First-principles data

## 4H-SiC, Mo atom occupying a Si lattice site, neutral defects on silicon k sites in 4H, 2 unpaired spins each, orientationally averaged
HSE06 (partly with r2SCAN force constants) + T-matrix and Boltzmann transport results
remark: the same calculation in r2SCAN missed its lab check; leaves out scattering by the defect's spin or reorientation; rough, as it's largely extrapolated to long waves; from a small supercell, whose images affect the defect strongly
phonon thermal conductivity at 300 K and a defect density of 1 × 10²¹ cm⁻³: 63.1 W/mK